First-principles data

At the HSE06+D3 level, CFN in Imm2 (at 3 GPa) shows a m_e* of 0.79 mₑ.
At the EV93 level, In2Al5P3As4 in R3m (under an applied pressure of 3 GPa) shows a m_e* of 0.37 mₑ.
According to PBEsol, pre-perovskite PbTiO3 has a m_e* of 1.02 mₑ.
At the r2SCAN level, Ag4SiGeS6 in P1 shows a m_e* of 0.21 mₑ.
According to MGGAC, C3H12AlN in R3m (under an applied pressure of 3 GPa) (remark: doubtful) has a m_e* of 1.65 mₑ.
At the MN12-L level, Zr2N2BrI in Pmm2 shows a m_e* of 0.51 mₑ.
At the LDA level, RbLiH2Br2Cl2 in C2 (+2.4% uniaxial strain along [010]) shows a m_e* of 0.39 mₑ.
According to PBEsol, ThSnS3 in P21/m has a m_e* of 1.19 mₑ.
According to PBEsol, Pb2KCuS2F2 in P-4m2 (on the lattice of Pb2AgCuS2F2) has a m_e* of 0.34 mₑ.
According to HSE06+D3(BJ), C6H8Al2O4 in P-1 (+2% uniaxial strain along [001], other dimensions held) has a m_e* of 0.79 mₑ.
At the HSE06 level, N-Nb2O5 in C2/m (+2% biaxial strain parallel to (001)) shows a m_e* of 0.81 mₑ. In experiments on Nb2O5 (α), the electron mass is 4 m_e (oxygen-deficient, n-type, Seebeck effect).
According to PBEsol, KTlO in C2/m (-0.8% uniaxial strain parallel to [100]) has a m_e* of 0.38 mₑ.
According to HSE06, IrInF6 in R-3m has a m_e* of 0.94 mₑ.
At the r2SCAN+D3(BJ) level, Hf2ZrSnS8 in C2/m shows a m_e* of 0.41 mₑ.
At the LDA level, C12H14N4O6Zn in P-1 (under an applied pressure of 1 GPa) shows a m_e* of 1.67 mₑ.
At the LDA level, CaZn2O3 in P3m1 (under an applied pressure of 3 GPa) shows a m_e* of 0.24 mₑ.